Simulation summary

Crystal, Symmetry, Case, Method, Remark, Result, measured
substitutional Si on the S site in freestanding 1T-PtS2 monolayer, -, -, r2SCAN+rVV10, the same atoms are lower as another defect; such values missed their lab check, (0/+1) thermodynamic transition level above the valence band edge -0.07 eV; donor ionization energy (0/+1) 2.13 eV; charge-state transition energy E(+1/0) on the absolute vacuum scale -6.75 eV; acceptor ionization energy (−1/0) 1.66 eV; (−1/0) thermodynamic transition level below the conduction band edge 0.40 eV; charge-state transition energy E(0/-1) on the absolute vacuum scale -5.02 eV, -
bixbyite La2O3, -, S(O), HSE06, r2SCAN misplaces the host's 4f levels; an unsure finite-size correction; the host's gap may be too narrow, (+2/+6) thermodynamic transition level above the valence band edge 1.37 eV; (+2/+6) thermodynamic transition level below the conduction band edge 3.57 eV, -
Al4Sb3As, P-43m, "O(i), ordered phase of the alloy", G0W0@r2SCAN + r2SCAN+rVV10 relaxation energies, "not converged with the cell's size; a lower state may be missing; spin-orbit coupling matters here, and is left out; a charge may not be stable; not checked against measurements", acceptor ionization energy (−1/0) 0.73 eV; (−2/−1) thermodynamic transition level above the valence band edge 0.62 eV, -
an extra Tl atom in amorphous Al2O3, -, mean over cells' lowest sites, r2SCAN, not checked against measurements; a learned potential made the glass, (+1/+3) thermodynamic transition level above the valence band edge 0.15 eV, -
rhombohedral Bi2Se3, -, O(i), r2SCAN+rVV10 with HSE06 band edges, "a lower state may be missing; spin-orbit coupling matters here, and is left out; this method missed its lab check", (−2/0) thermodynamic transition level above the valence band edge 0.49 eV; (−2/0) thermodynamic transition level below the conduction band edge 0.32 eV, -
zinc-blende GaAs, F-43m, "S on As's site next to a vacancy of Ga, net spin 1 μB at charge -1 and 0 μB at charge -2", HISS, this method missed its lab check, (−2/−1) thermodynamic transition level above the valence band edge 0.70 eV; (−2/−1) thermodynamic transition level below the conduction band edge 1.02 eV, -
N on O's site in amorphous Ga-Zn oxide (Ga:Zn = 2:1), -, mean over 6 sites with 3 Ga around the replaced O, HSE06, "a learned potential made the glass; not checked against measurements, and a related check on crystals missed", (−1/+1) thermodynamic transition level above the valence band edge 1.50 eV, -
Ga3AlP4, P-43m, "Sn on P's site, an ordered alloy", G0W0@r2SCAN + r2SCAN relaxation energies, not converged with the cell's size; not checked against measurements, acceptor ionization energy (−1/0) 0.82 eV, -
wurtzite BeO, -, Bi(Be), r2SCAN with HSE06 band edges, "not converged with the cell's size; spin-orbit coupling matters here, and is left out; an unsure finite-size correction; a charge may not be stable; the host's gap may be too narrow", (−4/−3) thermodynamic transition level above the valence band edge 9.25 eV; (−4/−3) thermodynamic transition level below the conduction band edge 0.31 eV, -
rhombohedral perovskite AlLaO3, -, Mn(Al), r2SCAN with HSE06 band edges, less sure for a partly filled d or f shell; r2SCAN misplaces the host's 4f levels; the host's gap may be too narrow; this method missed its lab check, (0/+1) thermodynamic transition level above the valence band edge 3.12 eV; donor ionization energy (0/+1) 2.20 eV; acceptor ionization energy (−1/0) 3.81 eV; (−1/0) thermodynamic transition level below the conduction band edge 1.51 eV, -
an extra Co atom in amorphous Y2Si2O7, -, mean over cells' lowest sites, DD-PBE0 on r2SCAN geometries, not checked against measurements; a learned potential made the glass, (+2/+3) thermodynamic transition level above the valence band edge 1.41 eV; (+1/+2) thermodynamic transition level above the valence band edge 4.81 eV; (−1/+1) thermodynamic transition level above the valence band edge 5.42 eV, -
Si2CN4, Aea2, Sb(C), DD-RSH-CAM, the carriers may be the host's own; a charge may not be stable; this method missed its lab check, (0/+1) thermodynamic transition level above the valence band edge 1.58 eV; donor ionization energy (0/+1) 5.88 eV; (−3/−1) thermodynamic transition level above the valence band edge 6.04 eV; (−3/−1) thermodynamic transition level below the conduction band edge 1.42 eV, -
beta-Si3N4, -, "(Al(Si) + Si(N)) complex, at the N site with 3 Si neighbors (average distance 1.73 Å), spin moment 1 μB in the +3 charge state and 0 μB in the +2 charge state, with the +3 charge state in a metastable structure", DD-r2SCAN, it has rearranged away from the named sites; one charge is never the lowest (negative U), (+2/+3) thermodynamic transition level above the valence band edge 0.55 eV; (+2/+3) thermodynamic transition level below the conduction band edge 6.40 eV, -
wurtzite ZnO, -, "Au(Zn), spin-polarized, total moment 1 μB at charge state 0 and 0 μB at charge state -1", HSE06, -, acceptor ionization energy (−1/0) 1.55 eV; (−1/0) thermodynamic transition level below the conduction band edge 0.99 eV, "ZnO (P63mc): defect level above the valence band = 0.45 eV (for Au, acceptor, photoluminescence)"
quartz (SiO2), P3_221, "(C(Si) + F(i)) complex, spin-polarized, total moment 1 μB at charge state -2 and 0 μB at charge state -3", DD-r2SCAN, it has rearranged away from the named sites; the pair isn't bound at some charges; an unsure charge correction, (−3/−2) thermodynamic transition level above the valence band edge 9.24 eV; (−3/−2) thermodynamic transition level below the conduction band edge 1.34 eV, -
interstitial Tl atom in porous organosilicate glass (SiCOH) with two methyls per three Si atoms, -, averaged over the lowest-energy site in each cell, DD-PBE0 on r2SCAN geometries, not checked against measurements; the glass is a bond-switching model, (+1/+2) thermodynamic transition level above the valence band edge 1.69 eV; (0/+1) thermodynamic transition level above the valence band edge 7.09 eV, -
diamond-cubic Ge, -, "(B(Ge) + N(Ge)) complex, spin-polarized, total moment 0 μB at charge state 0 and 1 μB at charge state -1", HSE06, the pair isn't bound at some charges, acceptor ionization energy (−1/0) 0.60 eV; (−1/0) thermodynamic transition level below the conduction band edge 0.20 eV, -
CaF2, Fm-3m, "La on Ca's site next to La on Ca's site, in its lowest form at each charge", DD-r2SCAN, the spin is unsure; not checked against measurements, "(0/+1) thermodynamic transition level above the valence band edge 10.32 eV; rate of change with pressure of ET − EV for the (+1/0) level 14 meV/GPa; pressure dependence of the (+1/0) level depth below EC, d(EC − ET)/dP 57 meV/GPa", -
Si2N2O, Cmc2_1, "V(Si), most stable geometry for each charge state", DD-r2SCAN, a doubtful state; not checked against measurements, "(0/+1) thermodynamic transition level above the valence band edge 2.18 eV; rate of change with pressure of ET − EV for the (+1/0) level 5 meV/GPa; pressure dependence of the (+1/0) level depth below EC, d(EC − ET)/dP 58 meV/GPa", -
wurtzite AlN, -, "(Y(Al) + N(i)) complex, most stable geometry for each charge state", DD-r2SCAN, not checked against measurements, "(0/+1) thermodynamic transition level above the valence band edge 2.33 eV; rate of change with pressure of ET − EV for the (+1/0) level -7 meV/GPa; pressure dependence of the (+1/0) level depth below EC, d(EC − ET)/dP 51 meV/GPa", -
Sc on Hf's site in free-standing monolayer 1T-HfS2, -, -, HSE06, depends on the cell's size; such values missed their lab check, (0/+1) thermodynamic transition level above the valence band edge 0.16 eV; donor ionization energy (0/+1) 2.02 eV; charge-state transition energy E(+1/0) on the absolute vacuum scale -6.89 eV, -
ZnGaInO4, P2/m, "(Al(Ga) + V(Ga)) complex, cation-ordered structure, total magnetic moment 0 μB for q = -1 and 1 μB for q = -2, metastable configuration at q = -1", DD-r2SCAN, one charge is never the lowest (negative U); a lower electronic state was found, (−2/−1) thermodynamic transition level above the valence band edge 0.18 eV; (−2/−1) thermodynamic transition level below the conduction band edge 3.91 eV, -
rock-salt MgO, -, "(Ga(Mg) + N(O)) complex, most stable geometry for each charge state", DD-r2SCAN, the pair may not be bound; not checked against measurements, "(+1/+2) thermodynamic transition level above the valence band edge 1.37 eV; rate of change with pressure of ET − EV for the (+2/+1) level -21 meV/GPa; pressure dependence of the (+2/+1) level depth below EC, d(EC − ET)/dP 86 meV/GPa", -
C, Fd-3m, "Cr(C), spin-polarized, total moment 2 μB at charge state 0 and 1 μB at charge state -1", DD-r2SCAN, -, acceptor ionization energy (−1/0) 4.33 eV; (−1/0) thermodynamic transition level below the conduction band edge 1.25 eV, -